First-principles data

Compound; Symmetry; Theory; Remark; Result
LiPaTiSe4 (lithium protactinium titanium selenide); Imma, no. 74; r²SCAN+rVV10; -; "electric field gradient (EFG) Vzz at lithium nuclei -0.08 ×10²¹ V/m²; electric field gradient asymmetry η at the lithium nucleus 0.07; magnitude of the Li quadrupole coupling constant 0.074 MHz; highest pure quadrupole resonance frequency of lithium 0.037 MHz; electric field gradient (EFG) Vzz at titanium nuclei -3.20 ×10²¹ V/m²; electric field gradient asymmetry η at the titanium nucleus 0.65"
Sr6Au3N; P21/c; DFT-r2SCAN; -; DOS(EF) 0.43 per eV per atom
Ba6RhAg3 intermetallic; P2_1/c, no. 14; DFT-r2SCAN; -; ΔHf -0.21 eV/atom
As2GeSc4Se; P2/m, no. 10; DFT-r2SCAN; -; product of resistivity and electron mean free path along the least favourable axis 62.8 ×10⁻¹⁶ Ω m²
Sc2Cu3Zn; P63/mmc; DFT-r2SCAN; -; "spectral reflectance R(λ) at 450 nm 50 %; spectral reflectance R(λ) at 550 nm 59 %; spectral reflectance R(λ) at 633 nm 56 %; spectral reflectance R(λ) at 650 nm 57 %"
CaLa2NpN4 (calcium lanthanum neptunium nitride); Fmm2, no. 42; DFT-r2SCAN; -; "dNN(Np–N) 2.27 Å; dNN(Ca–N) 2.52 Å; dNN(La–N) 2.58 Å"
CuMgP4O12; C2/c; r²SCAN+U; -; "electric field gradient (EFG) Vzz at copper nuclei -23.2 ×10²¹ V/m²; electric field gradient asymmetry η at the copper nucleus 0.72; magnitude of the Cu quadrupole coupling constant 123 MHz; highest pure quadrupole resonance frequency of copper 66.7 MHz; electric field gradient (EFG) Vzz at magnesium nuclei 0.23 ×10²¹ V/m²; electric field gradient asymmetry η at the magnesium nucleus 0.28"
Ba4Bi3MgO12 (barium bismuth magnesium oxide); Im-3m, no. 229; DFT-r2SCAN; metallic, and in good metals electrons carry most of the heat; "B/G 1.58; vl 5.38 km s⁻¹; shear-wave speed cs 3.15 km s⁻¹; average sound velocity 3.50 km s⁻¹; θ_Debye 419 K; lower limit of lattice thermal conductivity 1.1 W m-1 K-1"
CsRbSnTeS2; C2/m; r²SCAN+rVV10; -; "occupation n_5p per Sn atom 2.1; occupation n_5s per Te atom 1.8; normalized first moment of the occupied Te 5s projected density of states about the VBM -9.68 eV; occupation n_5p per Te atom 4.8; normalized first moment of the occupied Te 5p projected density of states about the VBM -0.86 eV; occupation n_3p per S atom 4.9"
SrAlSn3 intermetallic; I4mm, no. 107; DFT-r2SCAN; -; calculated Eg 0.00 eV
Sr3UN4 (strontium uranium nitride); P2/c, no. 13; r²SCAN + spin-orbit coupling; -; "SOC-induced valence-band spin splitting 0.00 meV; coefficient α of the SOC-induced valence-band spin splitting 0.00 eV Å; conduction-electron spin splitting 0.00 meV; CB spin-splitting coefficient α 0.00 eV Å"
KCaScBr6; P-31c; r²SCAN+rVV10; -; "in-plane electron effective mass m*ab 22 m_e; conduction-band effective mass along c 32 m_e"
Y2Rh3Zn; P63/mmc; DFT-r2SCAN; -; volume 17.7 Å³ per atom
Na4CeHo3S8; R-3m; DFT-r2SCAN; -; "M_tot (excl. Ho 4f) 1 μB per formula unit; magnetic polarization J without the 4f moments of holmium 0.032 T"
Mg3CuAu12 intermetallic; P4/mmm, no. 123; DFT-r2SCAN; -; "electric field gradient (EFG) Vzz at copper nuclei 0.23 ×10²¹ V/m²; electric field gradient asymmetry η at the copper nucleus 0.00; magnitude of the Cu quadrupole coupling constant 1.23 MHz; highest pure quadrupole resonance frequency of copper 0.616 MHz"
BaSn2 intermetallic; Fd-3m, no. 227; DFT-r2SCAN; -; ΔHf -0.56 eV/atom
Ba3Pd2 intermetallic; R-3c, no. 167; DFT-r2SCAN; -; net spin moment 0.04 μB/atom
CaAg4In4 intermetallic; I4/m, no. 87; DFT-r2SCAN; -; "occupation n_4d per Ag atom 9.8; Ag 4d-band center vs. EF (occupied states) -5.07 eV; occupation n_5s per In atom 1.4; In 5s-band center vs. EF (occupied states) -5.09 eV; occupation n_5p per In atom 2.2; In 5p-band center vs. EF (occupied states) -2.98 eV"
MgNiO7P2; P-1, no. 2; r²SCAN+U; -; volume 10.9 Å³ per atom
ZrNi4Rh; F-43m; DFT-r2SCAN; -; "Re(ε) at 633 nm -3.3; absorptive part ε2 of the complex permittivity for 633 nm light 24"
Cs2Cu2HfTe4 (cesium copper hafnium telluride); C222, no. 21; r²SCAN+rVV10; -; "hole effective mass along [010] 0.62 m_e; effective mass of holes in the c direction 1.9 m_e; a-axis hole effective mass 1.9 m_e"
RbKReF6; P-31c; DFT-r2SCAN; -; "energy above hull (E_hull) 45 meV/atom; cohesion energy 4.34 eV/atom; mass density 4.41 g cm⁻³; DFT+SOC formation energy -2.727 eV/atom"
Sc2MgZn3; P-3m1; DFT-r2SCAN; -; ΔHf -0.35 eV/atom
Li2CaSi; Pmmn; DFT-r2SCAN; -; "spectral reflectance R(λ) at 450 nm 46 %; spectral reflectance R(λ) at 550 nm 49 %; spectral reflectance R(λ) at 633 nm 47 %; spectral reflectance R(λ) at 650 nm 48 %"
Nb2Rh2GaBi intermetallic; I-42d, no. 122; DFT-r2SCAN; -; ΔE(VB1–VB2) 0.00 eV
F5GeLi; C2/c, no. 15; DFT-r2SCAN; -; volume 12.2 Å³ per atom
ordered LaGe0.5Si0.5; Pmc2_1, no. 26; DFT-r2SCAN; -; "average Bader volume of La 25.6 Å³; average Bader volume of Ge 27.6 Å³; average Bader volume of Si 27.0 Å³"
C22H28I2N4O2PtS2; P-1, no. 2; r²SCAN+rVV10; -; a-axis hole effective mass 7.3 m_e
GdNiAl intermetallic; P-62m, no. 189; DFT-r2SCAN; -; "occupation n_5d per Gd atom 2.3; Gd 5d-band center vs. EF (occupied states) -2.28 eV; occupation n_4f per Gd atom 7.1; Gd 4f-band center vs. EF (occupied states) -4.88 eV; occupation n_3d per Ni atom 8.9; Ni 3d-band center vs. EF (occupied states) -1.93 eV"
RbK3U2Te6 (rubidium potassium uranium telluride); C2/m, no. 12; r²SCAN+rVV10; -; net spin moment 0.33 μB/atom
IrCuZn intermetallic; C2/m, no. 12; DFT-r2SCAN; -; "electric field gradient (EFG) Vzz at copper nuclei 1.61 ×10²¹ V/m²; electric field gradient asymmetry η at the copper nucleus 0.68; magnitude of the Cu quadrupole coupling constant 8.57 MHz; highest pure quadrupole resonance frequency of copper 4.60 MHz; electric field gradient (EFG) Vzz at zinc nuclei 4.33 ×10²¹ V/m²; electric field gradient asymmetry η at the zinc nucleus 0.92"
GeLaSi; Imma, no. 74; DFT-r2SCAN; -; "elastic tensor component C44 18.1 GPa; elastic tensor component C55 36.5 GPa; elastic tensor component C66 37.5 GPa"